- orthorhombic HfZrN2 in #59: DFT (PBEsol) ΘD (elastic) 582.9 K
- KBa2SbO5 in Immm: DFT (PBEsol) ΘD (elastic) 293.5 K
- rhombohedral SrBaSe2O8 in #148: HISS+SOC ΘD (elastic) 272.5 K
- tetragonal AgCuSr2 in #123: HSE06 hybrid DFT ΘD (elastic) 182.2 K
- rhombohedral Al3GaAs3Sb in #160: PET-OMat-S (machine-learned potential) ΘD (elastic) 334.5 K
- monoclinic InLaSe2 in #4: DFT (PBEsol) (remark: doubtful: it relaxed to a cell whose proportions differ from the given one's by over 8%) ΘD (elastic) 255.6 K
- rhombohedral Sr2AsCl in #166: DFT (PBEsol) ΘD (elastic) 232.5 K
- rhombohedral AlKSbH in #160: WC ΘD (elastic) 257.1 K
- ZrTa2Ru in P4mm: DFT (PBEsol) ΘD (elastic) 313.3 K
- tetragonal NbAlSr2O6 in #87: r2SCAN meta-GGA (remark: doubtful) ΘD (elastic) 667.8 K
- monoclinic In2Cu2STe3 in #5: DFT (PBEsol) ΘD (elastic) 213.8 K
- rhombohedral BiSr2I in #166: DFT (PBEsol) ΘD (elastic) 153.4 K